Computed values

compound & space group & system & theory & remark & CBM depth below vacuum [eV] & lab value \\
\hline
Sb2SSe2 & R3m & sheet, 2 layers & rVV10 & doubtful & 5.77 & - \\
BaF₈Mo₂ & Immm & (010) surface, 4.2 Å thick film & r²SCAN+D3(BJ) & not the ground state & 3.30 & - \\
Hf2TiSnS8 & C2/m & sheet, 1 layer & optB88-vdW & - & 6.17 & - \\
Al₃AsGaSb₃ & P3m1 & (112̄0) surface, 6.4 Å thick film & sX-LDA & - & 4.62 & - \\
AtPZn₂ & I4̄2d & (110) surface, 6.3 Å thick film & DFT-r2SCAN & - & 3.62 & - \\
beta-osmium tetraphosphide & - & (001) surface, 11.7 Å thick film & optB88-vdW & - & 4.90 & - \\
ZnSe & Pmmn & (010) surface, 6.1 Å film & DFT-HSE06 & - & 3.50 & ZnSe (F-43m): electron affinity 4.09 eV (approximate value) \\
SSb₂Te₂ & R3̄m & 2D sheet, 2 ML & r²SCAN+rVV10 & - & 4.31 & - \\
PbSe₅Sr₄ & I4/m & (100) surface, 19.6 Å thick film & DFT-HSE06 & - & 2.14 & - \\
Hf₂S₇Se₃Zr₃ & - & vanadium atom occupying a hafnium lattice site (next to 2 S and 4 Se) in a sheet, on 1 of 4 sublattice sites & HSE12s & - & 5.67 & - \\
CdMg₂S₃ & Fdd2 & (010) surface, 18.1 Å thick film & r²SCAN+SOC & - & 3.50 & - \\
CuMgP₂Y & P3m1 & (112̄0) surface, 4.0 Å thick film & DFT-HSE06 & - & 2.64 & - \\
rubidium silver bismuth chloride & I4/m & (100) surface, 3.7 Å thick film & DFT-HSE06 & - & 5.11 & - \\
Cl₄HNa₅ & R3̄m & (112̄0) surface, 7.8 Å thick film & PBEsol+D3 & - & 1.32 & - \\
FeSSe & P2₁/c & (010) surface, 8.3 Å thick film & HISS & - & 3.87 & - \\
nickel molybdate & Cmcm & (110) surface, 4.7 Å thick film & r²SCAN+rVV10 & - & 5.63 & - \\
tsumgallite (GaHO₂) & - & (010) surface, 4.5 Å thick film & r²SCAN+D3(BJ) & - & 5.28 & - \\
AlAs₃Ga₃P & P3m1 & (112̄0) surface, 7.9 Å thick film & DFT-HSE06 & - & 3.63 & - \\
NbMo2Se6 & - & sheet & DFT-HSE06 & - & 5.18 & - \\
Hf₃PtSe₈ & C2/m & 2D sheet, 1 layer thick & HISS & - & 4.54 & - \\
Cl₄KTl & I4₁/a & (001) surface, 11.3 Å thick film & mBEEF & - & 5.18 & - \\
indium dibromide & Pnna & (001) surface, 10.3 Å thick film & HISS & - & 3.37 & - \\
HfSSe & C2/m & 2D sheet, 1 layer thick & rVV10 & - & 5.23 & - \\
germanium monoxide & - & point defect Al_Ge in a sheet, doped with 12.5% aluminum & DFT-r2SCAN & doubtful & 3.14 & - \\
half-Heusler GaLiSi & - & (110) surface, 22.6 Å thick film & HISS & - & 4.17 & - \\
InIrO₄ & I4₁md & (110) surface, 9.3 Å thick film & DFT-r2SCAN & - & 6.30 & - \\
Cd₄HgS₄Te & Imm2 & (100) surface, 8.5 Å thick film & HISS & - & 4.03 & - \\
CdS₂Se₂Zn₃ & Cm & (010) surface, 4.0 Å thick film & DFT-HSE06 & - & 3.14 & - \\
La2SnI2 & P-3m1 & sheet, 1 layer & rVV10 & - & 4.30 & - \\
Cd₃MgS₆Zn₂ & P31m & (101̄0) surface, 6.0 Å thick film & DFT-PBEsol & - & 3.81 & - \\
gadolinium pyrosilicate & P2₁/c & (010) surface, 5.5 Å thick film & DFT-HSE06 & - & 1.80 & - \\
barium indate & C2/m & (001) surface, 17.8 Å thick film & DFT-PBEsol & - & 3.91 & - \\